Simulation summary

## Zr3Ni on amorphous Al2O3
r2SCAN meta-GGA results
remark: a learned potential made the glass; this method failed a lab check: effective work function on HfO₂
effective work function of the metal on the dielectric: 3.678 eV